InOF (space group P41212) by DFT (r2SCAN) → O quadrupolar coupling constant CQ (absolute value) 6.22 MHz, highest NQR transition frequency for O 1.87 MHz, Vzz(F) -7.31 ×10²¹ V/m², asymmetry parameter of the electric field gradient at F 0.26
hexagonal SmPdIn (space group P-62m, #189) by DFT (r2SCAN) → bulk modulus B 90 GPa